First-principles data

formula & space group & case & functional & remark & result \\
\hline
Au at the Cu/TaN coincidence phase boundary, (111) plane of Cu against the N-terminated (0001) plane of WC-type TaN & - & 0.66 nm² of interface per solute atom, surface cell ratio 4:3, relative rotation 30°, residual TaN strain -0.6% / -0.6% & r2SCAN & this method missed its lab check; an idealized interface, with no sites tried inside the TaN; the fracture surfaces are metastable; the host has moments that may be an artifact & Δ(2γ_int) per solute atom in the Rice-Wang model, solute on the TaN fracture surface (negative = embrittling) -0.05 eV; change in ideal work of separation per unit area on solute segregation, solute remaining on the TaN surface -0.01 J/m2 \\
Ta (elemental tantalum) & #229 & zirconium replacing tantalum at the 71-degree mixed (1/2)⟨111⟩ dislocation, 1/2⟨111⟩(110) slip system, dislocation line along ⟨111⟩, one defect every 8.5 Å along the dislocation & r2SCAN on PBEsol geometries & this method missed its lab check & E$_{b}$ to the dislocation, positive if attractive 0.57 eV \\
interstitial Ti solute atom in organically modified silicate glass (SiCOH) with two methyl groups to every three Si & - & energetically preferred site of each cell, arithmetic mean over cells & r2SCAN & not checked against measurements; the glass is a bond-switching model & charge-state transition level (+/2+) referenced to the VBM 2.59 eV; charge-state transition level (0/+) referenced to the VBM 3.93 eV \\
diamond(111), with one H on each top C atom, after replacing 9.1 H per nm² by F & - & surface unit cell of 0.88 nm² & HSE06//r2SCAN+rVV10 & r2SCAN+rVV10 missed its lab check on level shifts & vacuum potential energy step change from the unmodified surface, relative to the deep-slab potential 2.76 eV \\
third activated complex of the reaction in which H$_{3}$PO$_{4}$ splits the tantalum–oxygen bond of TaO(OH)$_{2}$-OTaO(OH)$_{2}$ (a cluster mimicking Ta$_{2}$O$_{5}$) in aqueous solution & - & no further explicit waters, etchant at 1 mol/L, a path on which the metal first binds the new group; at this point: Ta-O breaks & ωB97M-V/SMD//B3LYP-D4 & - & Ta–O(leaving group) Wiberg bond index 0.08; IAO net charge q(Ta) of the central atom 2.04 e; net atomic charge of the leaving O from IAO population analysis -0.76 e \\
monoclinic P21/c HfO$_{2}$ with 3.12% cation-site Be doping and 1.56% of O sites vacant for charge compensation & - & ε$_{xx}$ = ε$_{yy}$ = -2% referred to the polar phase's (111) plane, this phase's own lowest-energy orientation, one SQS realization, Hf$_{31}$BeO$_{63}$ & LDA & not checked against measurements; the monoclinic phase is strongly distorted & pseudocubic short-axis length 5.000 Å; pseudocubic lattice parameter b$_{pc}$, with a$_{pc}$ ≤ b$_{pc}$ ≤ c$_{pc}$ 5.080 Å; longest cell edge in the pseudocubic setting 5.249 Å \\
the gas-phase ligand exchange WH2Cp2 + SiH3N(CH3)2 → WH(N(CH3)2)Cp2 + SiH4 & - & - & ωB97X-D3(BJ) & - & activation entropy at 298 K and 1 bar relative to the separated reactants on the singlet surface -204.0 J/(mol K); ZPE contribution to ΔH‡ relative to the separated reactants on the singlet surface 1.3 kJ mol⁻¹ \\
OsAl & #221 & vacancy-mediated Cu diffusion, substitutional on the Os site, paired with an Os vacancy, chemical potentials limited by the elemental phases or spontaneous vacancy formation, competing compounds neglected & r2SCAN & this method missed its lab check; an upper bound; diffusion in real samples may be far faster & activation energy of diffusion with equilibrium vacancies, Os-rich 4.28 eV; activation energy of diffusion with equilibrium vacancies, Al-rich 3.39 eV \\
(001)-oriented anatase TiO$_{2}$ after surface hydroxylation (4.7 × 10¹⁴ terminal OH groups/cm²) & - & surface Ti atom (bonded to 5 O, and to Cl of the adsorbate; 1.6 Å below the adsorbate-free surface's top heavy atom; one of 3 alike) beside intact adsorbed ZrCl4, surface concentration Γ = 0.78 nm⁻² & PBEsol ΔSCF on r2SCAN+rVV10 geometries & its lab check passed, but had no case like this; the real surface's full reconstruction is left out; its calibration, in a metal, may not carry over; less sure, as electrons probably drifted into a level that the hole pulls down; less sure for a transition metal in a compound & Ti 2p3/2 BE (vs. E$_{vac}$ of the adsorbate-free surface, one-point calibration to experiment) 462.87 eV \\
β-gallium sesquioxide & #12 & S-N pair ($\mathrm{S_{O}}$–$\mathrm{N_{O}}$), charge -1, on the O site with 4 Ga at 1.87 to 2.07 Å and the O site with 3 Ga at 1.84 to 1.94 Å, atom: S with 3 Ga at 2.16 to 2.31 Å, part of the defect & r2SCAN ΔSCF & such values missed their lab check, which had only other elements & S 2p core-level shift with respect to S_O in the 0 charge state -0.67 eV; initial-state component of the S 2p XPS chemical shift, referenced to sulfur substituting for oxygen in the 0 charge state -0.64 eV; final-state component of the S 2p CLS (vs. S_O with q = 0) -0.03 eV \\
Mo(NH$_{3}$)P(PF$_{3}$)* → Mo(NH$_{3}$)P* + PF$_{3}$* on the Mo/N-terminated β-Mo$_{2}$N(001) surface & - & - & optB88-vdW//rev-vdW-DF2 & the same calculation in rev-vdW-DF2 missed its lab check; only an estimate, as no saddle converged; further bonds break past the saddle; the top lies below the separated reactants or products & energy barrier for the surface reaction from the adsorbed initial state 0.17 eV \\
dissociation of adsorbed cyclo[C(CH$_{2}$)CHCCHCH] into adsorbed cyclo[C(CH$_{2}$)CCCHCH] and adsorbed H on the Al-terminated D023 ZrAl$_{3}$(110) slab & - & - & r2SCAN+rVV10//rev-vdW-DF2 & not checked against measurements & reaction energy relative to isolated adsorbed species, without coadsorbate interactions -0.13 eV \\
Sb2Te3 & - & recoiling Sb atom, tetradymite structure, bonded to 6 Te, 140-atom cell at 0 K, at r2SCAN+rVV10's lattice, kicked about 3° off the line of one of its bonds, towards that neighbour, 3° from pointing at a bonded neighbour, 54° from the c axis, on a line that passes 0.1 Å from the Te atom 3.0 Å ahead & r2SCAN molecular dynamics & not checked against measurements; from the kinematics of one head-on collision with a free atom & minimum incident H ion energy to transfer the threshold displacement energy (any surviving defect) 421 eV; minimum incident He ion energy to transfer the threshold displacement energy (any surviving defect) 111 eV; minimum incident B ion energy to transfer the threshold displacement energy (any surviving defect) 45.7 eV; minimum incident F ion energy to transfer the threshold displacement energy (any surviving defect) 29.3 eV; minimum incident Ar ion energy to transfer the threshold displacement energy (any surviving defect) 18.4 eV; minimum incident As ion energy to transfer the threshold displacement energy (any surviving defect) 14.5 eV \\
rock-salt magnesium monoxide & - & substitutional Os on the Mg site ($\mathrm{Os_{Mg}}$), charge +3, spin 3/2, about Oh symmetry, nucleus: Mg with 6 O at 2.03 to 2.18 Å, 3.06 Å from the atom with the most spin, mean of 12 alike & r2SCAN on HSE06 geometries & the isotropic part lacks core polarization & A$_{iso}$(²⁵Mg) -0.73 MHz; b(²⁵Mg) = (A∥ − a)/2 -0.18 MHz \\
TaC (tantalum(IV) carbide) & #225 & freestanding (110) thin film (t = 0.47 nm), conduction along [1$\bar{1}$0] at 300 K, 3 atomic planes thick & RPBE on rescaled r2SCAN geometries & not checked against measurements & conductance per unit width in the ballistic limit (Fermi energy shifted by -0.2 eV) 6.44 G₀/nm; conductance per unit width in the ballistic limit (Fermi energy shifted by -0.1 eV) 6.39 G₀/nm; conductance per unit width in the ballistic limit (Fermi energy shifted by +0.1 eV) 5.55 G₀/nm; conductance per unit width in the ballistic limit (Fermi energy shifted by +0.2 eV) 5.64 G₀/nm \\
gas-phase dissociative ionization e⁻ + MoCpBr2 → MoCpBr + Br⁺ + 2 e⁻ & - & - & CCSD(T)//ωB97X-D3(BJ) & not checked against measurements & 0 K thermochemical threshold energy 14.99 eV \\